Computed values

formula	space group	system	theory	result
Li6InN3	Pnma, No. 62	-	r2SCAN meta-GGA	formation energy -0.44 eV per atom
SnIr2Te2S	P21/c, No. 14	-	r2SCAN+rVV10	density 10.47 g/cm³; energy above competing phases 0 meV/atom; cohesive energy 4.85 eV/atom
Ti3WC4	Cmmm, No. 65	-	r2SCAN meta-GGA	volume 10.1 Å³ per atom
Ga5Al3GeO14	R3	-	DD-r2SCANH with spin-orbit coupling	calculated band gap 6.67 eV
Fe2Zn(001) surface	C2/m, No. 12	-	r2SCAN meta-GGA	work function 4.79 eV
Y4Rh3Pt9	R-3m, No. 166	-	r2SCAN meta-GGA	density 13.96 g/cm³; energy above competing phases 34 meV/atom; cohesive energy 6.16 eV/atom; states at Fermi level 0.67 per eV per atom
Hf2Ta5Fe6(0001) surface	R-3m, No. 166	-	r2SCAN meta-GGA	adsorption energy of H by r2SCAN -0.74 eV
Y18FeMo5O36	P-3, No. 147	-	r2SCAN+U	calculated band gap with spin-orbit coupling 1.72 eV
Ba3Mg4Ir4	I4/mmm, No. 139	-	r2SCAN+rVV10	magnetic moment 0.00 μB per atom
Si5O4Se6	C2221, No. 20	-	r2SCAN meta-GGA	density 2.64 g/cm³; energy above competing phases 60 meV/atom; cohesive energy 4.79 eV/atom
Ca4TiN4	P-1, No. 2	start: r²SCAN	G0W0@r2SCAN	least direct gap by G0W0 from r2SCAN 2.76 eV; excess of the least direct gap over the band gap by G0W0 from r2SCAN 0.14 eV
BaC2	P3121, No. 152	-	r2SCAN meta-GGA	bulk modulus 39 GPa
HgZn7Sb16F64	C2/m, No. 12	-	rev-vdW-DF2	density 4.83 g/cm³; energy above competing phases 26 meV/atom
LaNi2Ga	Pmma	-	r2SCAN meta-GGA	bulk modulus 86 GPa
Pd2PtCu4	R-3m, No. 166	-	r2SCAN meta-GGA	formation energy -0.07 eV per atom
NiPtAl2	Fm-3m, No. 225	-	the RPA on the rivals' mixture (on r2SCAN's orbitals)	energy above the rivals' mixture by the RPA 31 meV per atom
KCaInI4	Pnma, No. 62	-	r2SCAN meta-GGA	calculated least direct gap 3.50 eV
Al5As3Se3	Pmc21, No. 26	-	r2SCAN+rVV10	density 3.77 g/cm³; energy above competing phases 11 meV/atom; cohesive energy 4.05 eV/atom
NaCdAlP2	P2/m, No. 10	-	an optimally tuned hybrid (PBE-based, with a spin-orbit correction)	calculated excess of the least direct gap over the band gap, by the optimally tuned hybrid 0.05 eV
ZnBe2Te3	Cc	-	HSE06 hybrid DFT	calculated band gap 2.77 eV
LiMg7Te7Cl	P-4, No. 81	-	r2SCAN+rVV10	density 3.54 g/cm³; energy above competing phases 75 meV/atom; cohesive energy 3.16 eV/atom
NaSr2Co8Be6Si2	P4/mmm	-	r2SCAN meta-GGA	volume 14.4 Å³ per atom
Li4Mg3Zn9In4S20	P1, No. 1	-	r2SCAN+rVV10	bulk modulus 60 GPa
Mg4Zn3O7	C2/m, No. 12	-	r2SCAN meta-GGA	density 5.07 g/cm³; energy above competing phases 39 meV/atom; cohesive energy 4.59 eV/atom
NiZn4	Im-3m, No. 229	-	r2SCAN meta-GGA	density 6.54 g/cm³; energy above competing phases 131 meV/atom; cohesive energy 2.16 eV/atom; states at Fermi level 0.22 per eV per atom
TiFeOs2Al2	P-3m1	-	r2SCAN meta-GGA	largest atomic moment 2.22 μB; magnetisation 0.00 T; size of the spin polarisation at Fermi level 0.00 %; lead of parallel spins over the best other order -5 meV per magnetic atom
CuAl5O8	F-43m, No. 216	-	the study of doping limits (r2SCAN, against HSE06's band edges)	p-type doping limit above the valence-band top -0.15 eV; n-type doping limit below the conduction-band bottom 4.15 eV
MgAl2Ge2	P-3m1, No. 164	-	r2SCAN meta-GGA	magnetic moment 0.00 μB per atom
Li2ThI6(10-10) surface	P-31c, No. 163	slab: large	the study of adsorption in HSE06+D4 (starting from r2SCAN+rVV10's structures)	adsorption energy of H2O by HSE06+D4 -0.87 eV
HfNTe	C2/m	-	r2SCAN meta-GGA	magnetic moment 0.00 μB per atom
In4SnSe3S	Pa-3	-	r2SCAN+rVV10	formation energy -0.62 eV per atom
Ca5Au2Tl4	Pbam, No. 55	-	r2SCAN meta-GGA	calculated band gap 0.00 eV